Simulation summary

zircon-type ZrSiO$_4$, point defect C$_{Si}$, each chemical potential set to the energy per atom of the pure element
functional: rev-vdW-DF2 with HSE06 band edges
remark: not checked against measurements
formation energy for E$_F$ in the middle of the band gap: 5.72 eV
thermodynamically stable charge state at E$_F$ = E$_{VBM}$ + E$_g$/2: 0.00 e